ωB97X-D3(BJ) run on product-side complex on the gas-phase ligand-exchange pathway from CoCl₂ + AlI₃ to CoClI + AlClI₂, spin multiplicity 4 finished: net spin population on the first reactant fragment = 2.74
rev-vdW-DF2 on r2SCAN+rVV10 geometries run on isolated Y atom on defective free-standing ML 1H-MoTe₂ (one V_Te, upper Te sublayer) (remark: not checked against measurements; from below, a trap on the path costs more to leave; the highest hop lies on one face, not in the crossing) finished: penetration barrier from above, relative to the landing site = 3.73 eV, permeation barrier through the sheet from the lower side, relative to the adsorption site where the atom lands = 0.25 eV
DFT-r2SCAN run on TaAl3 (space group I4/mmm), D022 structure, under a constant hydrostatic pressure of 8 GPa, in shear on (001) along [010], other stresses relaxed, stress and strain counted from the hydrostatic state (remark: past the first instability in r2SCAN) finished: bond distance r_Ta–Al (bond with the largest elongation, shear strain 24.5%) = 3.336 Å, bond distance r_Ta–Al (bond with the largest elongation, shear strain 28%) = 3.430 Å, bond distance r_Ta–Al (bond with the largest elongation, shear strain 31.5%) = 3.533 Å
binary-encounter-Bethe (BEB) theory on G0W0 levels//ωB97X-D3(BJ) run on gaseous RuBr(CO)3, name: bromotricarbonylruthenium (remark: not checked against measurements) finished: σ_max (total electron-impact ionization) = 19.0 Å², peak position of the electron-impact ionization cross section = 79 eV
r2SCAN-D4/SMD//B3LYP-D4 run on H₃O⁺-assisted acid hydrolysis of the Ge-Ge σ bond in Ge(OH)₃-GeH₃ in water (cluster model of germanium), with 3 extra explicit water molecules and 1 M etchant, via an associative route (remark: this method missed its lab check; the change with temperature is unreliable; probably too high, as the hydronium must stay beside the bond; ωB97M-V's barriers for Ge and SiGe are far above those from measured etch rates) finished: log10 of the per-bond transition state theory rate in s⁻¹ at 80 °C in 1 M etchant = -17.8, log10 of the per-bond transition state theory rate in s⁻¹ at 160 °C in 1 M etchant = -14.3
BEEF-vdW on rescaled rev-vdW-DF2 geometries run on Ge in place of one Si atom 5.1 Å below the Si/Ti-terminated Ti5Si3(0001) surface (remark: the same calculation in rev-vdW-DF2 missed its lab check on pure metals; run without spin, though it may be magnetic) finished: substitution energy of Ge for Si relative to bulk Ge and bulk Si = 0.28 eV
optB86b-vdW run on parallel bilayer of CdI2-type ZnBr2 on SnSe2 midway between AbC AbC and AbC BcA stacking, site order bottom to top, uppercase = anion, coherently strained layers (remark: not checked against measurements) finished: electrostatic potential difference (vacuum above minus vacuum below) = 95.1 mV
one-shot HSE06 on r2SCAN+rVV10 orbitals and geometries run on free-standing (011) slab of polar orthorhombic (Pca21) Hf₀.₅Zr₀.₅O₂ with 8 cation layers, pristine surfaces, applied biaxial strain -1.5%, c-axis polarization, Hf and Zr occupying alternate cation planes (remark: not checked against measurements; it may have no barrier to the lower form; only metastable; the k-mesh can miss a band edge) finished: electron affinity from the bulk CBM at the positive polar surface = 0.23 eV, electron affinity of the P− face measured from the bulk EC = 2.26 eV
RPBE//r2SCAN+rVV10 run on rhodium (111) surface, bare before adsorption, with 1.3 × 10¹⁴ Br atoms/cm² adsorbed, removal of one surface atom as Rh(g), 0.75 nm² supercell (remark: not checked against measurements; an upper bound; its electronic state is in doubt; r2SCAN+rVV10's magnetism here may be an artefact) finished: removal energy of the most easily removed site found, with surface species providing any ligands = 5.97 eV
PBEsol on HSE06 geometries run on C (space group Fd-3m), Ni on C's site, charge -2, spin 1, about C3v symmetry, nucleus: C with 4 C at 1.53 to 1.55 Å, 3.92 Å from the atom with the most spin, mean of 6 alike finished: ¹³C isotropic hyperfine parameter a_iso = 14.7 MHz, axial component b of the carbon-13 hyperfine tensor (A∥ = a + 2b) = 1.38 MHz, spin density integrated over the atom's Voronoi cell = 0.022 electrons
DD-PBE0 on HSE06 geometries run on diamond-cubic Ge (space group Fd-3m), S on Ge's site next to interstitial O, at the measured lattice, charge +1, spin 1/2, about C1 symmetry, nucleus: Ge with 4 Ge at 2.44 to 2.45 Å, 3.92 Å from the atom with the most spin finished: spin density integrated over the atom's Voronoi cell = 0.031 electrons
DFT-PBEsol run on Si₂W (space group I4/mmm), W-Si divacancy (remark: the same calculation in r2SCAN missed its lab check on diffusion in compounds; a lower path may exist) finished: in-plane migration energy Em (⊥ c) = 3.99 eV, activation energy for basal migration, measured from the lowest-lying metastable configuration on the path = 3.81 eV, migration energy Em (∥ c) = 5.46 eV
TASK run on interstitial carbon close to the interface of SiO₂ with the (11̄00) face of 4H-SiC, depth 0.6 Å in amorphous SiO₂ measured from interface 2, bonds to 1 O and 1 Si in the +2 charge state and to 3 Si in the -2 state (remark: one site in one model; includes a wider rearrangement of the stack; its rebonding leaves an atom further out short of a bond; the defect moves or rebonds away from this site; the same calculation in HSE06 missed its lab check) finished: effective correlation energy U (negative for negative-U behavior), charge state -1 = -0.12 eV
DD-r2SCAN run on tungstenite (S₂W) (space group P6₃/mmc), C replacing S, total magnetization (μB): 0 for q = 0, 1 for q = -1 (remark: such values missed their lab check) finished: emission FWHM at 0 K for electron capture in charge state 0 = 0.13 eV, emission linewidth at 0 K for hole capture by the -1 charge state = 0.12 eV
ωB97M-V/SMD//B3LYP-D4 with no outer waters run on aqueous conversion of [ScF3(OH)(H2O)2]⁻ (distorted octahedral, singlet) to [ScF3(OH)]⁻ (tetrahedral, singlet), balanced with H2O(l) (remark: not checked against measurements) finished: ΔG° at 25 °C = 11.0 kJ/mol
DFT-r2SCAN run on N₅Ta₄ (space group I4/m), diffusion of interstitial O, highest saddle for diffusion along [001], O coordinated by 1 N, host N off lattice sites (remark: rough, from a coarse k-mesh) finished: relaxation volume = 14.0 Å³